DFT results

Task: estimate the HSE06 result for Ti2RuCoSi2 (Pmn2_1, No. 31).
Answer: calculated band gap 0.00 eV

Task: estimate the GGA-PBEsol result for the (1 1 0) facet of Ba2CdAsBi (Cmc2_1, No. 36) (4.6 Å thick film).
Answer: calculated band gap 0.82 eV

Q: What does HSE06 give for the (1 0 0) facet of HfZrAg (I4mm, No. 107) (8.0 Å thick film)?
A: The calculated band gap is 0.00 eV.

Q: What does vdW-DF2 give for SrCaZrPbO6 (R3, No. 146)?
A: The calculated band gap is 1.76 eV.